DFT results

Formula & Method & Remark & Energy of a surface-bond-breaking form relative to the ground-state intact form [eV] \\
\hline
Zn2 adsorbed on single-layer 1T-SnS$_{2}$ & r2SCAN+rVV10 & this method missed its lab check; reactions weren't searched for, so a lower one may exist & 0.11 \\
Pd 2-mer on Si(111) with a complete CH$_{3}$ termination of one CH$_{3}$ on every top Si atom & r2SCAN+rVV10 & a lower structure may have been missed; this method missed its lab check; reactions weren't searched for, so a lower one may exist & -0.12 \\
cluster of 3 Co atoms on pristine, unpassivated wurtzite ZnO(10-10) & r2SCAN+rVV10 & this method missed its lab check; reactions weren't searched for, so a lower one may exist & -0.52 \\
Pd_4 adsorbed on pristine CoSi$_{2}$(111) with an outermost Si-Co-Si trilayer & r2SCAN+rVV10 & this method missed its lab check; reactions weren't searched for, so a lower one may exist & 0.03 \\